Computed values

BaY2Hf4Se12 (space group C2/m) / r2SCAN+rVV10 / volumetric mass density: 6.01 g/cc / energy above the convex hull of competing phases: 37 meV per atom / cohesive energy of the solid: 5.48 eV per atom
ordered Na₀.₇₅Li₀.₂₅DyCu₆O₈ (space group Im3̄) / r2SCAN+U / volumetric mass density: 6.78 g/cc / energy above the convex hull of competing phases: 21 meV per atom
W₇Re₂B₄C₇ (space group P6̄m2) / r²SCAN / volumetric mass density: 14.80 g/cc / energy above the convex hull of competing phases: 48 meV per atom / cohesive energy of the solid: 7.66 eV per atom / density of states at the Fermi level: 0.21 per eV per atom
PaZrBi (space group I4/mmm) / GGA-PBEsol / volumetric mass density: 11.45 g/cc / energy above the convex hull of competing phases: 219 meV per atom / density of states at the Fermi level: 1.63 per eV per atom
Sr2Pa2O7 (space group Fd-3m) / r2SCAN+rVV10 / volumetric mass density: 6.89 g/cc / energy above the convex hull of competing phases: 75 meV per atom / cohesive energy of the solid: 7.10 eV per atom
Cu17In9Ga9RhO36 (space group P3m1) / r2SCANh / volumetric mass density: 6.47 g/cc
Nb₅MoC₆ (space group Pmma) / r²SCAN / volumetric mass density: 7.91 g/cc / energy above the convex hull of competing phases: 46 meV per atom / cohesive energy of the solid: 7.47 eV per atom / density of states at the Fermi level: 0.36 per eV per atom
HgIn2SnP4 (space group P-42m) / GGA-PBEsol / volumetric mass density: 5.54 g/cc / energy above the convex hull of competing phases: 41 meV per atom / density of states at the Fermi level: 0.00 per eV per atom
AlGeTe (space group R3̄m) / r2SCAN+D4 / volumetric mass density: 4.45 g/cc / energy above the convex hull of competing phases: -36 meV per atom
Sc₂Zr₄Pb₂C₅ (space group P3̄m1) / r²SCAN / volumetric mass density: 7.35 g/cc / cohesive energy of the solid: 6.38 eV per atom / density of states at the Fermi level: 0.295 per eV per atom
SrNi₄B (space group Pnma) / r²SCAN / volumetric mass density: 7.07 g/cc / energy above the convex hull of competing phases: 30 meV per atom / cohesive energy of the solid: 4.60 eV per atom / density of states at the Fermi level: 0.41 per eV per atom
LiGaGeO₄ (space group I4̄) / r²SCAN / volumetric mass density: 4.04 g/cc / cohesive energy of the solid: 4.83 eV per atom